{"formula": "Y2SnSe4", "sg": "C2/m", "case": "electrons", "xc": "HSE06 + SOC", "900 K Seebeck coefficient when doped to 1e+18 carriers per cubic centimeter [μV K⁻¹]": -668, "900 K Seebeck coefficient when doped to 1e+19 carriers per cubic centimeter [μV K⁻¹]": -474, "900 K Seebeck coefficient when doped to 1e+20 carriers per cubic centimeter [μV K⁻¹]": -278, "900 K Seebeck coefficient when doped to 1e+21 carriers per cubic centimeter [μV K⁻¹]": -101}
{"formula": "Al5W", "sg": "P6322, #182", "xc": "r2SCAN + SOC", "remark": "The undoped crystal's own electrons and holes change the coefficient by 10 μV/K or more up to 10²¹ per cm³ at 300 K, up to 10²¹ at 600 K and up to 10²¹ at 900 K, and the second set's often at heavier doping and lower temperature too. Those values, of which some even have their sign reversed, hang on the overlap, and on giving electrons and holes the same relaxation time. HSE06 gives these bands no gap", "300 K conductivity-to-relaxation-time ratio (undoped) [×10¹⁸ per Ω m s]": 330, "600 K conductivity-to-relaxation-time ratio (undoped) [×10¹⁸ per Ω m s]": 330, "900 K conductivity-to-relaxation-time ratio (undoped) [×10¹⁸ per Ω m s]": 320}
{"formula": "ordered AgTe0.5S0.5", "sg": "Cmc21, #36", "xc": "r2SCAN+rVV10", "Ag–S nearest-neighbor distance [Å]": 2.53, "Te–S nearest-neighbor distance [Å]": 2.54}
{"formula": "Fe2O7P2", "sg": "P-1, #2", "xc": "PBEsol+U", "ion-clamped dielectric constant": 3.35, "lattice contribution to the static dielectric constant": 7.57, "n": 1.83, "birefringence Δn": 0.044, "reflectance in the transparent region below the gap": 0.086, "high-frequency polarizability α∞ [Å³ per formula unit]": 12.9}